compound, symmetry, case, functional, remark, threshold defect concentration (lowering the lattice thermal conductivity at 300 K by 10%) [cm⁻³], threshold defect concentration (lowering the lattice thermal conductivity at 300 K by 50%) [cm⁻³]
IGZO, "R3m, No. 160", "B_{In} defect, ordered host, q = 0, B relaxes off-site to an interstitial-like position next to a vacancy, isotropic average", PBEsol (partly with r2SCAN force constants) + T-matrix and Boltzmann transport, "the same calculation in r2SCAN missed its lab check; the real, disordered material conducts heat much less well", 1.8e+19, 3e+20